Computed values

| Crystal | System | Method | Remark | Result |
|---|---|---|---|---|
| (110)Si/SiO2 structure | Si vacancy (charge -2; 2.9 Å into the Si from the interface; nearest its centre are Si at 1.3 Å, Si at 2.1 Å and Si at 2.1 Å) in a stack | PBEsol on HSE06 geometries | atoms' shifts narrowly missed their lab check; one small model of the interface | initial-state Si 2p core-level shift (CLS) in binding energy due to the defect for a single atom at 3.9 Å from its centre (higher in value of 2 inequivalent sites there) -0.43 eV; change in initial-state Si 2p binding energy caused by the defect at one atom 4.0 Å from its centre -0.68 eV |
| SiO2 on (11-20)-oriented SiC (4H polytype) | Si vacancy (charge +2; 6.8 Å into the 4H-SiC from the interface; nearest its centre are C at 0.5 Å, C at 1.6 Å and C at 1.6 Å) in a stack | PBEsol on HSE06 geometries | atoms' shifts narrowly missed their lab check; one small model of the interface; atoms move off their sites | mean defect-induced chemical shift of the silicon 2p binding energy (initial state, 2 atoms, higher-valued of 2 environments at 3.1 Å from the defect centre) 1.23 eV; change in initial-state C 1s binding energy caused by the defect at one atom 3.1 Å from its centre 0.92 eV; change in initial-state Si 2p binding energy caused by the defect at one atom 3.2 Å from its centre 1.20 eV |